Computed values

crystal, symmetry, case, functional, result
W2AlN3, Immm, -, PBEsol, maximum first-shell W–neighbour separation r_max 2.266 Å
monoclinic SnReWSe6, Cm, -1% (001) biaxial strain, PBE+D3(BJ), maximum first-shell W–neighbour separation r_max 2.629 Å; strain perpendicular to the (001) plane 0.486 %